First-principles data

We ran r²SCAN on ScCoGe (P-62m, hexagonal) and found that its ρ is 6.26 g/cm^3, its energy relative to competing phases is 21 meV/atom and its density of states at the Fermi level is 0.29 per eV per atom. We ran r²SCAN on ScRhP (P-62m, hexagonal) and found that its ρ is 6.58 g/cm^3, its energy relative to competing phases is 7 meV/atom, its cohesive energy E_c is 5.67 eV/atom and its density of states at the Fermi level is 0.62 per eV per atom. We ran r²SCAN+rVV10 on TiMn3RuP4 (Pnma) and found that its ρ is 5.65 g/cm^3, its cohesive energy E_c is 4.73 eV/atom and its density of states at the Fermi level is 0.372 per eV per atom. We ran r²SCAN on Cu2HfO5 (P1, triclinic) and found that its ρ is 7.35 g/cm^3, its energy relative to competing phases is 146 meV/atom and its cohesive energy E_c is 5.21 eV/atom. We ran r²SCAN on ZnMn4S5 (I-4m2, tetragonal) and found that its ρ is 3.53 g/cm^3, its energy relative to competing phases is 5 meV/atom and its cohesive energy E_c is 4.00 eV/atom. We ran r²SCAN on CuZr2N3 (Pnma, orthorhombic) and found that its ρ is 6.02 g/cm^3, its energy relative to competing phases is 214 meV/atom and its cohesive energy E_c is 6.13 eV/atom. When LaSc3O6 (P2_1/c, monoclinic) is calculated with r²SCAN, the ρ is 4.76 g/cm^3, the energy relative to competing phases is 42 meV/atom and the cohesive energy E_c is 7.11 eV/atom. When WRuIr2 (P4/mmm, tetragonal) is calculated with r²SCAN, the ρ is 19.40 g/cm^3, the cohesive energy E_c is 7.41 eV/atom and the density of states at the Fermi level is 0.396 per eV per atom. When V3Mn4Ga (R-3m, rhombohedral) is calculated with r²SCAN, the ρ is 6.76 g/cm^3, the energy relative to competing phases is -11 meV/atom, the cohesive energy E_c is 4.00 eV/atom and the density of states at the Fermi level is 0.49 per eV per atom. We ran r²SCAN on TcAu2Tl5 (P2_1/m, monoclinic) and found that its ρ is 12.38 g/cm^3, its energy relative to competing phases is 49 meV/atom, its cohesive energy E_c is 2.93 eV/atom and its density of states at the Fermi level is 0.48 per eV per atom. When Nb3Fe10Ga7 (Immm, orthorhombic) is calculated with r²SCAN, the ρ is 8.26 g/cm^3, the energy relative to competing phases is 144 meV/atom, the cohesive energy E_c is 4.37 eV/atom and the density of states at the Fermi level is 0.44 per eV per atom. When Al2BiSb (P2, monoclinic) is calculated with r²SCAN+rVV10, the ρ is 5.78 g/cm^3, the energy relative to competing phases is 85 meV/atom, the cohesive energy E_c is 3.24 eV/atom and the density of states at the Fermi level is 0.18 per eV per atom.